Simulation summary

RbKCaPbO4 (P2/m) by HLE17 -> CBM effective mass 0.52 mₑ
rubidium silver thorium sulfide Rb2Ag2ThS4 (C2/m) by GGA-PBEsol -> CBM effective mass 0.59 mₑ